| compound | case | method | remark | dopant or impurity segregation energy, bulk Mo substitutional site as zero (negative if trapped) [eV] |
|---|---|---|---|---|
| Zn at the Σ5 (210)[001] symmetric tilt grain boundary in bcc Mo | substituting on the most open Mo site, one solute atom per 0.89 nm² | DFT (r2SCAN) | this method missed its lab check | -0.27 |